DFT results

Calculations on a top Al atom (originally bonded to 3 O) carrying 3 HCOO (the surface has 3 H on its O atoms) on bare α-Al2O3(0001) (1.37 nm² cell) with r2SCAN+rVV10 yield an Al Bader charge of 2.61 e, a sum of the Bader charges of the ligands of -2.65 e, a Δz of the Al atom (positive outward) of 1.14 Å, a minimum bond length of the Al atom to the surface of 1.87 Å and a remaining surface coordination of the Al atom, ligands excluded of 3.